Simulation summary

At the DFT-HSE06 level, interstitial hydrogen close to the interface of SiO2 with the (1-100) face of 4H-SiC (0.1 Å into the 4H-SiC from interface 1, bonded to 1 O at charge +1, bonded to 1 O at charge -1) (remark: one site in one model; the H stays a proton, with its electrons on the stack's own atoms; its depth differs with its charge; this method missed its lab check) shows a (0/-1) charge transition level above the VBM of 4H-SiC of 2.33 eV, an energy of the 4H-SiC CBM above the 0/-1 transition level of 0.80 eV, an ε(0/-1) − E_VBM, a-SiO2 of 4.48 eV and a (0/-1) charge transition level below the CBM of amorphous SiO2 of 2.99 eV.